DFT results

Within HSEsol, PbCdAg₂O₄ (I-42m) is found to have a D(E) averaged from about 0.4 eV below to about 0.4 eV above EF of 0.246 states/eV per atom.